DFT results

Crystal; Symmetry; Functional; Result
SrRuRh2Ga4; #166; r2SCAN; "nearest-neighbour Rh–Ga distance 2.52 Å; nearest-neighbour Ru–Ga distance 2.52 Å; nearest-neighbour Sr–Ga distance 3.23 Å"
La5Co2Pd; I4/mcm; r2SCAN; "shortest Co–Co bond length 2.88 Å; nearest-neighbour La–Co distance 2.89 Å; nearest-neighbour La–Pd distance 3.29 Å"
Ca2Au4Zn3; #64; r2SCAN; "nearest-neighbour Au–Zn distance 2.57 Å; nearest-neighbour Ca–Au distance 3.14 Å"
NbW2B4; #71; r2SCAN; "shortest B–B bond length 1.83 Å; nearest-neighbour W–B distance 2.31 Å; nearest-neighbour Nb–B distance 2.41 Å"
PdAu2In4; #166; r2SCAN; "nearest-neighbour Au–In distance 2.75 Å; nearest-neighbour Pd–Au distance 2.75 Å; nearest-neighbour Pd–In distance 2.79 Å"
Sr3In3Sn8; #71; r2SCAN; "nearest-neighbour In–Sn distance 3.02 Å; shortest Sn–Sn bond length 3.02 Å; nearest-neighbour Sr–In distance 3.41 Å; nearest-neighbour Sr–Sn distance 3.66 Å"
Y3Au5; #189; r2SCAN; "shortest Au–Au bond length 2.91 Å; nearest-neighbour Y–Au distance 2.97 Å"
MnCm6Si2S14; #143; r2SCAN; "nearest-neighbour Si–S distance 2.09 Å; nearest-neighbour Mn–S distance 2.56 Å; nearest-neighbour distance d(Cm–S) 2.79 Å"